{"formula": "baddeleyite-type HfO2", "case": "interstitial hydrogen atom adjacent to fluorine incorporated on the oxygen sublattice, charge -2, on the O site with 4 Hf at 2.14 to 2.25 Å, atom: F with 3 Hf at 2.09 to 2.33 Å and 6 O at 2.39 to 2.69 Å, part of the defect", "xc": "r2SCAN ΔSCF", "remark": "such values missed their lab check, which had only other elements", "F 1s core-level binding energy shift relative to substitutional F on the O site in charge state +1 [eV]": -2.08, "initial-state contribution to the F 1s core-level shift relative to substitutional F on the O site in charge state +1 [eV]": -1.72, "core-hole screening contribution to the F 1s binding-energy shift with respect to substitutional F_O with charge +1 [eV]": -0.36}
{"formula": "Si", "case": "interstitial fluorine atom adjacent to nitrogen on a lattice site, charge 0, atom: F with 1 Si at 1.62 Å, part of the defect", "xc": "PBEsol ΔSCF on r2SCAN geometries", "remark": "such values missed their lab check, which had only other elements; one k-point can split like atoms by about 0.3 eV", "F 1s binding energy minus that of interstitial fluorine in charge state +1 [eV]": -2.30}
{"formula": "α-quartz SiO2", "sg": "P3221, #154", "case": "sulfur incorporated on the oxygen sublattice adjacent to fluorine incorporated on the oxygen sublattice, charge -1, atom: F with 1 Si at 1.68 Å, part of the defect", "xc": "HSE06 ΔSCF on r2SCAN geometries", "remark": "such values missed their lab check, which had only other elements", "F 1s core-level binding energy shift relative to substitutional F on the O site in charge state +1 [eV]": -6.63}
{"formula": "bare amorphous InGaZnO4 substrate", "case": "F atom (in C5HF6O2; bonded to C; one of 6 alike) of reacted hexafluoroacetylacetone (enol) (split into C5HF6O2 (on In and Zn) and H (on O)), coverage 0.86 per nm²", "xc": "HSE06 ΔSCF on r2SCAN+rVV10 geometries", "remark": "not checked against measurements; one small patch, and a learned potential made the glass; other products may be lower", "F 1s binding energy shift relative to F bonded to C in gas-phase hexafluoroacetylacetone (1.35 Å from its heavy neighbor) [eV]": -0.59}
{"formula": "anatase TiO2(001) hydroxylated to 4.7 terminal OH groups/nm²", "case": "F atom (in F5Mo; bonded to Mo, and to Ti of the surface; F-Mo 1.99 Å, F-surface Ti 2.12 Å) of reacted MoF6 (split into F5MoO (with O from the slab, on Ti) and F (on Ti)), coverage 0.78 per nm²", "xc": "r2SCAN ΔSCF on r2SCAN+rVV10 geometries", "remark": "not checked against measurements; the real surface's full reconstruction is left out; other products may be lower", "chemical shift ΔEb of the fluorine 1s binding energy relative to fluorine bonded to molybdenum in MoF6 vapour [eV]": -1.55, "F 1s binding-energy shift excluding final-state relaxation, relative to F bound to Mo in gaseous MoF6 [eV]": -0.59, "final-state component ΔE_final of the F 1s shift from F bonded to Mo in MoF6 gas [eV]": -0.96}
{"formula": "hydroxylated monoclinic ZrO2(-111), with 4.5 bridging OH per nm²", "case": "F atom (in ClF; bonded to Cl) of reacted ClF3 (split into ClF (on O) and 2 × F (on Zr)), coverage 0.75 per nm²", "xc": "PBEsol ΔSCF on r2SCAN+rVV10 geometries", "remark": "not checked against measurements; other products may be lower", "ΔEB(F 1s) vs. the mean for inequivalent Cl-bound F in ClF3(g) [eV]": -4.97}
{"formula": "diamond-cubic Ge", "sg": "Fd-3m", "case": "C on Ge's site next to interstitial F, at the measured lattice, charge +1, atom: F with 2 Ge at 1.88 to 1.94 Å, part of the defect", "xc": "r2SCAN ΔSCF", "remark": "such values missed their lab check, which had only other elements; one k-point can split like atoms by about 0.3 eV", "F 1s binding energy minus that of interstitial fluorine in charge state -1 [eV]": 3.91, "initial-state term of ΔEB(F 1s) (reference: interstitial F, defect charge -1) [eV]": 3.49, "final-state component of the F 1s CLS (vs. F_i with q = -1) [eV]": 0.42}
{"formula": "bare Mo(110)", "case": "F atom (bonded to 3 Mo of the surface; one of 2 alike) of reacted MoF6 (split into F4Mo (on Mo) and 2 × F (on Mo)), coverage 0.89 per nm²", "xc": "PBEsol ΔSCF on r2SCAN+rVV10 geometries", "remark": "not checked against measurements; other products may be lower", "F 1s CLS vs. Mo-bonded F in gas-phase MoF6 (WF of the adsorbate-free surface added) [eV]": -3.63}